Calculated properties

AlNi2Pt6, (001) thin film, about 8 Å thick (on the ordered crystal's own axes) by PBEsol → work function 5.35 eV
AuSb2S2 (P21/m), two-dimensional crystal, 2 layers by HSE06 (remark: doubtful) → work function 5.31 eV
Zr2Ti3Ge4 (P21/c), (010) surface, 10.3 Å film by LDA → work function 3.50 eV
MoSi2, (001) film, about 8 Å thick by LDA → work function 4.62 eV